Simulation summary

PBEsol gives Al4As3Sb [P3m1] a lowest zone-centre optic mode frequency (negative when imaginary) of 44.11 1/cm.
PET-OMAD-S (machine-learned potential) predicts that Ni4GeSn [P-6m2] has a cell volume per atom of 12.5 Å³ per atom.
LDA predicts that a sheet of SnO has an EA of 2.75 eV.
PET-OMat-S (machine-learned potential) predicts that YCuAl [P-62m] has a cell volume per atom of 19.1 Å³ per atom.
LDA gives Mn2As [P4/nmm] a largest atomic spin magnetic moment of 1.953 μ_B. In experiments on Mn2As (tetragonal), the ordered moment is 3.5 μB (powder, for Mn, Mn(II) site, neutron diffraction).
PBEsol gives MnIrAl2 [P4/mmm] a cell volume per atom of 12.9 Å³ per atom.
PBEsol gives NaMg4Sc [F-43m] (-2.4% uniaxial strain along [111]) a cell parameter a of 8.356 Å, a crystal density of 1.881 g/cm³, a mean nearest-neighbour distance of 3.079 Å, a minimum first-shell distance around Sc of 3.419 Å, a maximum first-shell bond length around scandium of 3.641 Å and an average Poisson strain of 0.427 %.
BLYP predicts that NbMo3C2N2 [Pm] (-1.6% biaxial strain in the (010) plane) has an electronic density of states near the Fermi level (within about 0.2 eV) of 0.306 states/eV per atom, a total energy per atom referenced to zero strain of 12.39 meV per atom and a mean in-plane stress (negative in compression) of -11.30 GPa.
revTPSS gives Mn2NCl [P3m1] (no spin) (remark: doubtful: it includes the strain energy of another functional's geometry) an energy relative to the FM-initialized state of 510.0 meV per Mn atom.
SevenNet-l3i5 (machine-learned potential) gives TiHfGe2Si2 [C2] (remark: without LO-TO splitting) an ω_max(Γ) of 371 1/cm.
r2SCAN predicts that Cd3Be3S5Se [P3m1] (+1% uniaxial strain along [0001]) has a m_e* of 0.27 m₀.
PBE gives Mg2TiSiO6 [R3] (-3% uniaxial strain along [1-100]) a c-axis lattice parameter of 13.79 Å, a crystal density of 3.810 g/cm³, a mean nearest-neighbour distance of 1.856 Å, a minimum first-shell distance around Mg of 2.016 Å, a maximum first-shell bond length around magnesium of 2.215 Å and an average Poisson strain of 0.869 %.
r2SCAN predicts that Pt3Cu [P-6m2] (remark: doubtful: it includes the strain energy of another functional's geometry) has a heat of formation of -0.05 eV atom⁻¹.
PBE gives a two-dimensional structure of GeSb2Te4 (remark: doubtful) an EA of 4.26 eV.
PBE gives β-LuBO3 (on the lattice of InBO3) a mean nearest-neighbour distance of 1.542 Å and a ⟨d⟩ from the Lu site to its 6 NNs of 2.206 Å.
LDA gives NaLaTi2O6 [Pmm2] a bulk modulus of 206 GPa.
PBE predicts that CaFe2ZrO6 [R3] (remark: doubtful) has a m_e* of 3.94 m₀.
r2SCAN predicts that Cd2HfZrO6 [Fm-3m] has a heat of formation of -2.41 eV atom⁻¹.
PBE predicts that Cs2Se [P6_3/mmc] (at 0.5 GPa) has a theoretical E_g^dir of 1.981 eV.
PBEsol predicts that Ru3Ir2Co [C2/m] (-1% biaxial strain in the (100) plane) has a theoretical energy band gap of 0.00 eV.
WC gives InGa2AlSb4 [Cm] (remark: doubtful: it includes the strain energy of another functional's geometry) a heat of formation of -0.10 eV atom⁻¹.
MACE-MPA-0 (machine-learned potential) gives HfW4C5 [P-6m2] a lowest zone-centre optic mode frequency (negative when imaginary) of 69.12 1/cm.
r2SCAN gives InNbO4 [P-4m2] a hole conductivity effective mass (directional harmonic mean) of 1.528 m₀.
MACE-MPA-0 (machine-learned potential) predicts that WMo2CrN4 [P-3m1] has a heat of formation of -0.40 eV atom⁻¹.
optB88-vdW predicts that Ca3GaN3 [P4/mmm] has an electronic density of states near the Fermi level (within about 0.2 eV) of 0.233 states/eV per atom.
HSE06@PBE gives W2S3Se [Cm] a theoretical energy band gap of 1.31 eV.
PBEsol predicts that CrCuSeTe [P3m1] (+0.8% uniaxial strain along [0001]) has a cell parameter a of 3.867 Å, a c-axis lattice parameter of 5.781 Å, a crystal density of 7.143 g/cm³, a mean nearest-neighbour distance of 2.630 Å, a minimum first-shell distance around Te of 2.708 Å and a maximum first-shell bond length around tellurium of 2.710 Å.
PBEsol gives tetragonal SrSnO3 [I4/mcm] (+2.25% uniaxial strain along [001]) an average Poisson strain of -0.636 %.
CHGNet 0.3.0+D3(BJ) (machine-learned potential) predicts that In5Sc3N8 [Cmm2] (+0.75% biaxial strain in the (010) plane) has a cell volume per atom of 15.3 Å³ per atom.
GW (G0W0@PBE) predicts that In2GaP3 [I-4m2] (-3% biaxial strain in the (110) plane) has a theoretical energy band gap of 1.53 eV.
r2SCAN predicts that a two-dimensional structure of PbBi2Te4 has an average in-plane Young's modulus of the sheet of 73.26 N/m.
PET-OMAD-S (machine-learned potential) predicts that GaAlN2 [R3m] (on the lattice of InAlN2) has a C44 of 80.19 GPa, a polycrystalline Poisson's ratio ν (Hill average) of 0.110, a v_L (polycrystal) of 7.216 km s⁻¹, a transverse wave speed c_T in a polycrystalline solid of 4.778 km s⁻¹ and a Debye temperature derived from elastic moduli of 663.5 K.